DFT results

crystal	case	method	remark	quadrupole coupling C_Q of ¹⁷O [MHz]
InGaZnO4 (amorphous, low density, 5.24 g/cm³)	O atom (bonded to 2 In and 2 Zn; 3.32 Å from the defect) at an O vacancy (charge +2; the missing O was bonded to 2 In and 2 Zn; nearest metals Zn at 2.3 Å, In at 2.5 Å, Zn at 3.1 Å, Ga at 3.3 Å and In at 3.3 Å)	HSE06 on r2SCAN geometries	such values missed their lab check; a learned potential made the glass	2.85